Computed values

At the r2SCAN meta-GGA level, calcium palladium germanide (Ca2Pd5Ge2) [P4/mmm, #123] shows a formation energy of -0.7 eV per atom.

According to r2SCAN+U, Mn3NbO24P6 [R3, #146] has a formation energy of -2.3 eV per atom.

At the r2SCAN meta-GGA level, AgGeS3Sc [Cmcm, #63] shows a formation energy of -1.0 eV per atom.

According to r2SCAN meta-GGA, magnesium ruthenium tin silicide (Mg2Ru5SnSi2) [P4/mbm, #127] has a formation energy of -0.3 eV per atom.

According to r2SCAN meta-GGA, strontium tungsten nitride (Sr5W2N7) [P-1, #2] has a formation energy of -1.2 eV per atom.

At the r2SCAN+rVV10 level, CH4N8O4 [Pc, #7] shows a formation energy of -0.1 eV per atom.

At the r2SCAN meta-GGA level, intermetallic Ta7Cr [R-3m, #166] shows a formation energy of 0.1 eV per atom.

According to r2SCAN meta-GGA, intermetallic Ba3Ag2Sn3 [Cmcm, #63] has a formation energy of -0.6 eV per atom.

At the r2SCAN+rVV10 level, copper tin telluride (Cu2SnTe2) [C2/c, #15] shows a formation energy of 0.0 eV per atom.

According to r2SCAN+rVV10, C16H20O [P-1, #2] has a formation energy of -0.1 eV per atom.

At the r2SCAN meta-GGA level, ordered Fe3Ga0.5Al0.5 [P4/mmm, #123] shows a formation energy of -0.1 eV per atom.

At the r2SCAN meta-GGA level, barium calcium niobium oxide (Ba2CaNbO6) [Fm-3m, #225] shows a formation energy of -3.0 eV per atom.

At the r2SCAN+U+rVV10 level, nickel vanadium bromide (NiVBr6) [P-31m, #162] shows a formation energy of -0.7 eV per atom.

According to r2SCAN+rVV10, Sb4SnTe7 [P21/m, #11] has a formation energy of -0.1 eV per atom. When Sb4SnTe7 (P-3m1) is measured, the formation enthalpy is -202.4 kJ/mol (298 K, EMF measurements).

At the r2SCAN meta-GGA level, intermetallic SrCa5Ga6 [Cmmm, #65] shows a formation energy of -0.5 eV per atom.

At the r2SCAN meta-GGA level, palladium copper antimonide (Pd4CuSb) [Cmmm, #65] shows a formation energy of -0.3 eV per atom.